Calculated properties

BiOF [R-3m] by HSE06+BSE => binding energy of the lowest direct exciton 0.435 eV, refractive index at 589 nm with excitons 2.327; vs experiment: BiOF (zavaritskite, P4/nmm): refractive index 2.213 (at 589 nm)